| formula | case | method | remark | infrared intensity (per cell, summed over both in-plane directions) [km/mol] |
|---|---|---|---|---|
| Si(111), with one OH on each top Si atom | band of the Si-O stretch of OH bonded to Si (4 modes per cell) at the reacting site after the step O-H* + MoO2Cl2 → O-MoO2Cl* + HCl, 1.2 nm² cell | PBEsol | not checked against measurements; an idealized termination; the product may have lower forms; rough, from few k-points | 55 |